- isolated molybdenum adatom on the (111) surface of rhodium subjected to 1.5% tensile biaxial strain: PBEsol d_min(adatom–Rh) at the saddle point of the lowest-energy hopping path 2.22 angstrom, height above the topmost atom of the clean surface at the saddle point of the lowest-barrier hop 1.58 angstrom, Bader charge at the transition state of the lowest-barrier hop 0.69 e, magnitude of the Hirshfeld atomic spin population N↑ − N↓ of the adatom at the easiest hop's saddle point 0.00 μB
- isolated Rh adatom on 2 ML of pseudomorphic Rh on Ru(0001): PBEsol (remark: functionals disagree on its spin; the added element's arrangement is assumed) d_min(adatom–Rh) at the saddle point of the lowest-energy hopping path 2.37 angstrom, height above the topmost atom of the clean surface at the saddle point of the lowest-barrier hop 1.82 angstrom, Bader charge at the transition state of the lowest-barrier hop 0.03 e, magnitude of the Hirshfeld atomic spin population N↑ − N↓ of the adatom at the easiest hop's saddle point 0.00 μB